MACE-MPA-0 (machine-learned potential) run on Mo₃NbS₈ (P6̄m2), neutral sulfur vacancy (site 3 of 4), pure-element reservoirs, 36-atom supercell (remark: doubtful: it includes the strain energy of another functional's geometry) finished: defect formation energy = 2.32 eV
PET-MAD-S 1.6 (machine-learned potential) run on Ge₇Si (R3), neutral germanium vacancy (site 2 of 3), 32-site supercell, μ_Ge at the Ge-rich limit finished: defect formation energy = 1.45 eV
SevenNet-0 (machine-learned potential) run on Al (Fm-3m), neutral H interstitial, 27-atom cell, from the pure elements finished: defect formation energy = 0.77 eV
MACE-MPA-0 (machine-learned potential) run on LaYO₃ (lanthanum yttrium oxide) (P3m1), neutral oxygen vacancy (4-fold site), pure-element reservoirs, 30-atom supercell finished: defect formation energy = 5.94 eV